| crystal | symmetry | case | theory | independent-particle optical dielectric constant from the HSE06 band structure |
|---|---|---|---|---|
| Ba2 H2 O2 Pb4 S5 | C2 | wavelength: 589 | HSE06 with independent particles | 7.90 |
| Al1 As1 Cs2 Li1 P1 | C2/m | wavelength: 450 | HSE06 with independent particles | 6.30 |